{"formula": "vacancy-ordered double perovskite Rb2SeBr6", "case": "at 8 GPa", "xc": "HSE06", "calculated band gap [eV]": 1.88}
{"formula": "Ni2Se", "sg": "Cmcm", "xc": "LDA", "calculated band gap [eV]": 0.00}
{"formula": "perovskite GaLuO3", "sg": "No. 62", "xc": "HSE06@PBE", "calculated band gap [eV]": 5.55}
{"formula": "GaBi5", "sg": "C2/c", "case": "at 6 GPa", "xc": "LDA", "calculated band gap [eV]": 0.00}
{"formula": "CrSiS3", "sg": "R-3", "xc": "r2SCAN+rVV10", "remark": "not the ground state", "calculated band gap [eV]": 1.21}
{"formula": "ordered Sn0.25Si0.75O2", "sg": "No. 10", "xc": "HSE06@PBE", "calculated band gap [eV]": 5.10}
{"formula": "Cu4Pd5", "sg": "No. 139", "case": "-2% biaxial strain in the (100) plane", "xc": "LDA", "calculated band gap [eV]": 0.00}
{"formula": "Sn2LaKO6", "sg": "No. 123", "case": "+2.4% uniaxial strain along [100], other dimensions held", "xc": "HSE06@PBE", "calculated band gap [eV]": 2.86}
{"formula": "V2Sr3O8", "sg": "No. 5", "xc": "LDA", "calculated band gap [eV]": 3.57, "observed": "V2Sr3O8 (rhombohedral, R-3m): optical gap = 3.85 eV (fundamental absorption boundary, optical absorption)"}
{"formula": "SbNS2F6", "sg": "No. 12", "case": "at 4 GPa", "xc": "B3LYP", "calculated band gap [eV]": 3.70}
{"formula": "orthorhombic SiS2", "sg": "No. 72", "case": "-4.5% biaxial strain in the (010) plane", "xc": "PBEsol+D3", "remark": "doubtful: it relaxed to a cell whose proportions differ from the given one's by over 8%", "calculated band gap [eV]": 2.34}
{"formula": "SnZnCu2S2Se2", "sg": "No. 1", "case": "P1 order with 50% unlike pairs", "xc": "r2SCAN0", "calculated band gap [eV]": 1.65}
{"formula": "U", "sg": "Im-3m", "xc": "HSE06", "calculated band gap [eV]": 0.00, "observed": "band gap = 0 eV (γ (bcc), a metal, no gap)"}
{"formula": "Sc2C3N6", "sg": "No. 167", "xc": "HSE06", "calculated band gap [eV]": 4.71}
{"formula": "GaSb2Se", "sg": "R3m", "xc": "GAM", "calculated band gap [eV]": 0.00}
{"formula": "Co2LaGe2", "sg": "No. 139", "xc": "HSE06", "calculated band gap [eV]": 0.00}
{"formula": "TaWNbC3", "sg": "P3m1", "xc": "HSE06", "calculated band gap [eV]": 0.00}
{"formula": "Pt5SSe4Te5", "sg": "P3m1", "xc": "HSE12", "calculated band gap [eV]": 0.00}
{"formula": "Cd2SnSe3S", "sg": "Cm", "case": "Cm order with 50% unlike pairs", "xc": "HSE06", "calculated band gap [eV]": 0.97}
{"formula": "C2CuN2Se2", "sg": "No. 12", "xc": "PBEsol+DMFT", "calculated band gap [eV]": 0.00}
{"formula": "AuAg3O6", "sg": "No. 1", "xc": "LDA", "calculated band gap [eV]": 0.42}
{"formula": "ErSeBr", "sg": "No. 59", "case": "on the lattice of ErSeI", "xc": "HSE06+D3(BJ)", "calculated band gap [eV]": 3.01}
{"formula": "HgBaAsF", "sg": "No. 129", "case": "at 3 GPa", "xc": "r2SCAN", "calculated band gap [eV]": 0.00}
{"formula": "In8AuSc2", "sg": "No. 123", "xc": "r2SCAN+rVV10", "calculated band gap [eV]": 0.00}
{"formula": "ordered In0.5Sc0.5N", "sg": "No. 164", "xc": "r2SCANh", "calculated band gap [eV]": 2.04}
{"formula": "W2ZrSeS5", "sg": "No. 8", "case": "on the lattice of ZrHf2SeS5", "xc": "HSE06", "calculated band gap [eV]": 0.00}
{"formula": "Ti4Rh4Sb3As", "sg": "P-43m", "xc": "TASK", "calculated band gap [eV]": 1.01}
{"formula": "Fe5Co6In", "sg": "Immm", "case": "+0.8% biaxial strain in the (001) plane", "xc": "BEEF-vdW", "calculated band gap [eV]": 0.00}
{"formula": "HgCl2", "sg": "No. 166", "xc": "HSE06", "calculated band gap [eV]": 3.21, "observed": "HgCl2 (Pnma): band gap = 4.4 eV"}
{"formula": "Mo2HfS8", "sg": "No. 164", "xc": "rVV10", "calculated band gap [eV]": 0.61}
{"formula": "InIr4Ca2Ge3", "sg": "No. 115", "case": "-3.6% uniaxial strain along [001]", "xc": "HISS", "calculated band gap [eV]": 0.00}
{"formula": "FrLiHgSe2", "sg": "I-4m2", "xc": "r2SCAN0", "calculated band gap [eV]": 2.44}